compound & symmetry & system & theory & remark & surface formation energy [J m⁻²] \\
\hline
V4Rh(010) & C2/m, no. 12 & 4.1 Å thick film & r²SCAN & - & 2.72 \\
Ti5Zn2Al(100) & I4/mmm, no. 139 & 4.0 Å thick film & HSE & doubtful: it includes the strain energy of another functional's geometry & 1.80 \\
Ti2VO6(100) & Pnnm, no. 58 & 7.0 Å thick film & HSE & - & 0.92 \\
TaAs(11-20) & P63/mmc, no. 194 & 10.0 Å thick film & r²SCAN+D3(BJ)-ATM & - & 1.96 \\
Ca3Cu2Al7 & C2/m & (100) surface, 13.5 Å film & HSE & doubtful: it includes the strain energy of another functional's geometry & 1.03 \\
K2NaZnF6(110) & Fm-3m, no. 225 & 11.7 Å thick film & LDA & - & 0.56 \\
rock-salt SnAs & Fm-3m & (110) surface, 4.0 Å film & r²SCAN & - & 0.40 \\
Mg2GeSi2O8(001) & C2/m, no. 12 & 15.2 Å thick film & GGA-PBEsol & - & 1.55 \\
CaPdIn2(001) & Cmcm, no. 63 & 7.7 Å thick film & HSE & doubtful: it includes the strain energy of another functional's geometry & 1.08 \\
In3AsSSe2(100) & Pmn21, no. 31 & 4.1 Å thick film & GGA-PBEsol & - & 0.35 \\
Co5Pd & P-3m1 & (10-10) surface, 8.8 Å film & HISS & doubtful: it includes the strain energy of another functional's geometry & 1.62 \\
CsCl-type ScAu(110) & - & 4.7 Å thick film & GGA-PBEsol & - & 1.27 \\
SrSn4 & Cmcm & (110) surface, 9.1 Å film & HSE & doubtful: it includes the strain energy of another functional's geometry & 0.46 \\
HfAg(001) & P4/nmm, no. 129 & 6.5 Å thick film & HSE & doubtful: it includes the strain energy of another functional's geometry & 3.11 \\
W2GeSi3(100) & P21/m, no. 11 & 9.1 Å thick film & r²SCAN & - & 2.37 \\
Nb4Au(100) & C2/m, no. 12 & 20.2 Å thick film & mBEEF & doubtful: it includes the strain energy of another functional's geometry & 3.17 \\